Computed values

Crystal; System; Functional; Remark; Intensity-weighted mean harmonic frequency [1/cm]
α-cristobalite SiO2(101) with 4.9 single silanols per nm²; "band of the bend of OH bonded to Si (mixed with the Si-O stretch of OH bonded to Si; the lower in wavenumber of 2 such; 3 modes per cell) at the reacting site after the step O-H* + Hf(OiPr)4 → O-Hf(OiPr)3* + iPrOH, 1.6 nm² cell"; r2SCAN+rVV10; "such values missed their lab check in r2SCAN+rVV10; the product may have lower forms"; 882